| Formula | Space group | System | Method | Remark | Result |
|---|---|---|---|---|---|
| TiFe2SrBa2O8(201) surface | P4/mmm | - | r2SCAN+U | - | γ_surf 1.09 J/m² |
| AlFeLi2O4 | I-4 | - | r2SCAN+U | - | average volume per atom 10.6 A^3/atom |
| Li7O3F | P-3m1 | - | r2SCAN | - | ΔH_f -2.18 eV atom⁻¹ |
| TiW2Ga2B4 | Immm | - | r2SCAN | - | ρ 10.47 g cm⁻³; energy above the convex hull of competing phases 68 meV per atom; cohesive energy (E_coh) 6.15 eV atom⁻¹; total DOS at the Fermi energy 0.13 per eV per atom |
| SnTe3O8 | Ia-3 | - | derived from a search for surface states (r2SCAN) | - | semi-local surface gap normalised to the bulk value, E_g,surf/E_g,bulk 85 % |
| TaS5(001) surface | P21/m | - | r2SCAN+D4 | - | work function 4.92 eV |
| MgBeC | P4/nmm | - | the study of doping limits (r2SCAN, against HSE06's band edges) | - | p-type Fermi level limit above E_v -0.19 eV; depth of the n-type pinning level below the bottom of the conduction band 1.40 eV |
| Cu2SrK2Ge2Se6 | C2 | - | r2SCAN | - | net spin moment 0.00 Bohr magnetons per atom |
| germanium disulfide | I-4 | P_S | r2SCAN+rVV10, against HSE06's band edges | - | acceptor ionization energy 2.61 eV; E_peak of the acceptor emission 0.66 eV; classical carrier capture barrier ΔE_b 0.24 eV |
| Ba3Pt2ZrO9 | P63/mmc | - | r2SCAN | - | net spin moment 0.00 Bohr magnetons per atom |
| SnPtO4 | Pnma | - | HSE06 | - | calculated E_gap 3.14 eV |
| MoW3Nb3LaS14 | P-6 | - | HSE06 | - | calculated smallest direct gap 1.97 eV; calculated band gap with SOC 1.56 eV |
| Al3LaTe6 | I422 | - | r2SCAN | - | calculated smallest direct gap 1.75 eV |
| Li2Mg2Hg3Al2S9 | P1 | (001) surface | r2SCAN+rVV10 | - | γ_surf 0.68 J/m² |
| Os3Sb2S4 | P21/c | - | r2SCAN+rVV10 | - | bulk modulus 152 GPa |
| Ba23HgSb8(BO3)8 | P3m1 | (10-13) surface | r2SCAN | may be polar | γ_surf 0.57 J/m² |